{"formula": "MoRu2IrO8", "sg": "Cmm2", "xc": "PET-OMat-S (machine-learned potential)", "cell volume per atom [Å3/atom]": 11.0}
{"formula": "YScIn₂O₆", "sg": "P3̄m1, #164", "xc": "MACE-MPA-0 (machine-learned potential)", "lowest zone-center optical phonon frequency (negative if imaginary) [cm^-1]": -108.4}